formula, space group, functional, ρλ product along the least favorable axis [×10⁻¹⁶ Ω m²], degree of transport spin polarisation [%]
MnNi9Ge2, P4/mmm, r²SCAN, 16.9, 52